Simulation summary

- ZrWTa$_{2}$C$_{4}$ in P$\bar{1}$: r2SCAN meta-GGA D(E) averaged from about 0.4 eV below to about 0.4 eV above E$_{F}$ 0.344 states/eV per atom
- Sc$_{8}$CdGa$_{23}$ in P4/mmm: r2SCAN meta-GGA D(E) averaged from about 0.4 eV below to about 0.4 eV above E$_{F}$ 0.318 states/eV per atom